Calculated properties

crystal & space group & case & method & energy of formation [eV] \\
\hline
Hf$_4$Zr$_3$C$_7$ & R$\bar{3}$m, No. 166 & $\mathrm{V_{Zr}}^{0}$ center (site 2 of 2), 42 atoms per supercell, pure elements as reference & DFT (PBEsol) & 9.71 \\